Simulation summary

- intermetallic Mg4Au3Ga (110) surface (space group P4/mmm), thickness t = 11.6 Å: GGA-PBEsol E_surf 0.9 J m⁻²
- VCo2Ga3 (space group P4/mmm), (110) surface, 7.9 Å film: LDA (remark: doubtful: it includes the strain energy of another functional's geometry) E_surf 1.9 J m⁻²
- Nb2WTiO8 (space group Cmmm), (010) surface, 10.3 Å film: PET-MAD-S 1.6 (machine-learned potential) E_surf 1.2 J m⁻²
- Ag2TeS (100) surface (space group Cmc21), thickness t = 6.7 Å: GGA-PBEsol E_surf 0.2 J m⁻²
- beryllium zinc telluride BeZnTe2 (space group I-42d), (110) surface, thickness t = 10.3 Å: HSE06 E_surf 0.3 J m⁻²
- Ti2W3 (space group R-3m), (0001) surface, 4.6 Å film: MACE-MPA-0 (machine-learned potential) E_surf 2.6 J m⁻²
- TiV3C2P2 (11-20) surface (space group P3m1), thickness t = 4.6 Å: LDA (remark: doubtful: it includes the strain energy of another functional's geometry) E_surf 3.0 J m⁻²
- calcium tin selenide Ca2SnSe4 (space group Pbam), (010) surface, thickness t = 17.5 Å: HSEsol (remark: doubtful: it includes the strain energy of another functional's geometry) E_surf 0.6 J m⁻²
- PdCo3SiGe3 (010) surface (space group Cm), thickness t = 3.6 Å: HSE12s (remark: doubtful: it includes the strain energy of another functional's geometry) E_surf 1.5 J m⁻²
- scandium manganese palladium germanide Sc3Mn2PdGe3 (space group Amm2), (010) surface, thickness t = 11.3 Å: GGA-PBEsol (remark: not the ground state) E_surf 2.1 J m⁻²
- copper iridium sulfide CuIrS2 (space group R-3m), (11-20) surface, thickness t = 10.7 Å: optB86b-vdW (remark: doubtful: it includes the strain energy of another functional's geometry) E_surf 1.2 J m⁻²
- YScCSe (11-20) surface (space group P63mc), thickness t = 3.6 Å: r²SCAN E_surf 1.0 J m⁻²
- magnesium cadmium zinc selenide MgCdZnSe3 (space group P63mc), (10-10) surface, thickness t = 3.6 Å: r²SCAN E_surf 0.3 J m⁻²
- MgSc2Pd3 (space group P4/mmm), (101) surface, 9.3 Å film: HSE06 (remark: doubtful: it includes the strain energy of another functional's geometry) E_surf 1.6 J m⁻²
- Cu2PSe4 (101) surface (space group I-42m), thickness t = 4.8 Å: optB86b-vdW (remark: doubtful: it includes the strain energy of another functional's geometry) E_surf 0.4 J m⁻²
- intermetallic V3Mo2Rh (101) surface (space group P4/mmm), thickness t = 5.7 Å: HSE06 (remark: doubtful: it includes the strain energy of another functional's geometry) E_surf 3.1 J m⁻²
- Ag2Ga2SSe3 (100) surface (space group C2), thickness t = 5.4 Å: GAM (remark: doubtful: it includes the strain energy of another functional's geometry) E_surf 0.5 J m⁻²
- intermetallic MgNi2Al (110) surface (space group P4/mmm), thickness t = 8.1 Å: MACE-MPA-0 (machine-learned potential) E_surf 1.4 J m⁻²
- Cd2Hg3S2Te3 (11-20) surface (space group R3m), thickness t = 4.4 Å: HSE06 (remark: doubtful: it includes the strain energy of another functional's geometry) E_surf 0.1 J m⁻²
- indium gallium aluminum telluride In2GaAlTe4 (space group I-42m), (100) surface, thickness t = 4.1 Å: HSE06 E_surf 0.2 J m⁻²
- intermetallic YZr4Ru5 (101) surface (space group P4/mmm), thickness t = 9.6 Å: HSE06 (remark: doubtful: it includes the strain energy of another functional's geometry) E_surf 2.5 J m⁻²
- sodium lutetium selenide NaLuSe2 (space group R-3m), (11-20) surface, thickness t = 4.0 Å: sX-LDA (remark: doubtful: it includes the strain energy of another functional's geometry) E_surf 0.7 J m⁻²
- intermetallic Sc5CoAg4 (110) surface (space group P4/mmm), thickness t = 9.2 Å: HSE06 (remark: doubtful: it includes the strain energy of another functional's geometry) E_surf 1.3 J m⁻²
- intermetallic CrMn2Co (110) surface (space group P4/mmm), thickness t = 6.0 Å: MACE-MPA-0 (machine-learned potential) E_surf 2.2 J m⁻²
- intermetallic Au5Ag2Al (100) surface (space group Pbam), thickness t = 11.2 Å: r²SCAN (remark: doubtful: it includes the strain energy of another functional's geometry) E_surf 1.0 J m⁻²
- FeSbSe (space group P21/c), (010) surface, 6.0 Å film: WC (remark: doubtful: it includes the strain energy of another functional's geometry) E_surf 1.2 J m⁻²
- intermetallic Cu7Al6 (10-11) surface (space group R-3m), thickness t = 12.4 Å: HSE06 (remark: doubtful: it includes the strain energy of another functional's geometry) E_surf 1.2 J m⁻²
- intermetallic FeCo3 (10-10) surface (space group P-3m1), thickness t = 4.2 Å: HSE06 (remark: doubtful: it includes the strain energy of another functional's geometry) E_surf 1.6 J m⁻²
- pyrite-type GeN2 (space group Pa-3), (001) surface, 11.7 Å film: GGA-PBEsol E_surf 1.8 J m⁻²
- intermetallic CoPd3 (100) surface (space group I4/mmm), thickness t = 7.6 Å: MACE-MPA-0 (machine-learned potential) E_surf 1.7 J m⁻²
- Cd2HgTe3 (space group Pmn21), (100) surface, 6.9 Å film: HSE06 E_surf 0.2 J m⁻²
- CsLaSTe (11-20) surface (space group R3m), thickness t = 8.9 Å: HSE06 E_surf 0.4 J m⁻²